{"compound": "Ca2ScMoO6", "space_group": "C2/m", "system": "vanadium substitutional on Mo, 1 in 4", "method": "r2SCAN", "density of electronic states g(E) within roughly 0.4 eV on either side of the Fermi level [states/eV per atom]": 0.226, "DOS spin polarization near E_F [%]": 81.75, "net μ_spin per cell [μ_B]": 3, "largest atomic spin magnetic moment [μ_B]": 0.867}
{"compound": "Ga7AlTe3Se5", "space_group": "P3m1", "method": "HSE06+D3(BJ)", "ΔE_f [eV/atom]": -0.55}
{"compound": "Fe11Co2Pt2Ni", "space_group": "Pmm2", "system": "neutral Ni-on-Pt antisite (next to 2 Co, 10 Fe and 2 Ni), 32-atom cell", "method": "r2SCAN", "remark": "doubtful: the result may have an error that comes from the set-up or the analysis", "average displacement of first-nearest-neighbor atoms away from the defect site [angstrom]": -0.036}
{"compound": "Hg2ZnSTe2(100) surface", "space_group": "I-4m2", "system": "10.9 Å film", "method": "HSE06", "computed band gap E_g [eV]": 1.27}
{"compound": "L12 PtNi3", "system": "Nb substitutional on Pt, 1 in 8", "method": "PBEsol", "density of electronic states g(E) within roughly 0.4 eV on either side of the Fermi level [states/eV per atom]": 1.537, "DOS spin polarization near E_F [%]": -37.34, "net μ_spin per cell [μ_B]": 12.82, "largest atomic spin magnetic moment [μ_B]": 0.556}
{"compound": "TaMo15", "space_group": "Pm-3m", "system": "Pb substitutional on Mo (site 2 of 4), 1 in 30", "method": "HSE06", "substitution energy E_sub [eV]": 2.13}
{"compound": "IrRhNiAl3", "space_group": "P3m1", "system": "Hg substitutional on Al (next to 3 Ir, 2 Ni and 3 Rh), 1 in 18", "method": "r2SCAN+SOC", "remark": "doubtful: it includes the strain energy of another functional's geometry", "substitution energy E_sub [eV]": 3.05}
{"compound": "In3P2As(10-10) surface", "space_group": "P63mc", "system": "3.6 Å film", "method": "HSEsol", "computed direct gap E_g,dir [eV]": 2.277}
{"compound": "Ag3Cu2", "space_group": "R-3m", "method": "r2SCAN", "density of electronic states g(E) within roughly 0.2 eV on either side of the Fermi level [states/eV per atom]": 0.266}
{"compound": "Ca2ZrO4", "space_group": "Pbam", "method": "PBEsol", "computed band gap E_g [eV]": 3.81}
{"compound": "perovskite calcium iridate(001) surface", "system": "5.3 Å film", "method": "LDA", "remark": "doubtful: it includes the strain energy of another functional's geometry", "surface energy per unit area [J/m^2]": 1.81}
{"compound": "YMoN3(010) surface", "space_group": "Pmc21", "system": "11.8 Å film", "method": "HSE12s", "conduction band minimum below the vacuum level [eV]": 3.60}